Computed values

1. Cs2AgInCl6 (cesium silver indium chloride) (space group #139), Te-on-Cl substitution (Te_Cl), 1 out of 18: r2SCAN M_tot per cell 1 μB, largest atomic spin magnetic moment 0.539 μB
2. Ti3TaGa2C2 (space group P3m1): HSE06 theoretical electronic band gap 0.00 eV